Task: estimate the r2SCAN meta-GGA result for YScGe2O7 [C2].
Answer: rms displacement of Ge along the a axis at 298 K 0.068 Å, Ge rms displacement from equilibrium along b, ⟨u_b²⟩^(1/2), at 298 K 0.070 Å, rms vibrational amplitude of germanium in the c direction at 298 K 0.068 Å, rms displacement of O along the a axis at 298 K 0.090 Å, O rms displacement from equilibrium along b, ⟨u_b²⟩^(1/2), at 298 K 0.092 Å and rms vibrational amplitude of oxygen in the c direction at 298 K 0.111 Å

Task: estimate the r2SCAN meta-GGA result for Na2FeOsO6 [C2/m].
Answer: spin wave stiffness D 74 meV Å² and Aex 1.1 pJ/m

Q: What does r2SCAN meta-GGA give for Nb3V [Fm-3m]?
A: The antiferromagnetic ordering temperature is 297 K, the mean-field ordering temperature is 355 K, the Curie–Weiss temperature is 1.2 K, the bandwidth of the spin-wave dispersion is 133 meV and the spin-wave velocity along the fastest direction is 69 km s⁻¹.

Task: estimate the r2SCAN meta-GGA result for Pd8Au2Sn [C2/m].
Answer: Au-site Vzz 0.86 ×10²¹ V/m², ηQ(Au) 0.85, unsigned quadrupole coupling constant (QCC) of Au 11.3 MHz and frequency of the uppermost Au NQR line 6.31 MHz

Task: estimate the r2SCAN meta-GGA result for Y3Mg3Pt2Al [P-62m].
Answer: Pt-site Vzz 19.7 ×10²¹ V/m² and ηQ(Pt) 0.00

Task: estimate the r2SCAN + spin-orbit coupling result for CrFeGe2 [P2_1].
Answer: MAE density 0.034 MJ/m³ and magnetic anisotropy energy (MAE) 0.0058 meV per magnetic atom

Q: What does r2SCAN + spin-orbit coupling give for n-type conduction in PbBi4Te7 [P-3m1] (remark: The undoped crystal's own electrons and holes change the coefficient by 10 μV/K or more up to 10¹⁹ per cm³ at 300 K, up to 10¹⁹ at 600 K and up to 10²⁰ at 900 K, and the second set's often at heavier doping and lower temperature too. Those values, of which some even have their sign reversed, hang on the gap, and on giving electrons and holes the same relaxation time. r2SCAN usually makes a gap too narrow. HSE06 gives these bands a gap of 0.07 eV)?
A: The peak thermoelectric power factor per relaxation time at room temperature is 5.8 ×10¹⁰ W/(m K² s), the peak thermoelectric power factor per relaxation time at 600 K is 16 ×10¹⁰ W/(m K² s) and the peak thermoelectric power factor per relaxation time at 900 K is 27 ×10¹⁰ W/(m K² s).

Task: estimate the r2SCAN with HSE06 band edges result for Ho on Ba's site in Ba2NH [R-3m] (in the growth that favours it most) (remark: further charges may be stable).
Answer: formation energy (EF = Eg/2) 0.44 eV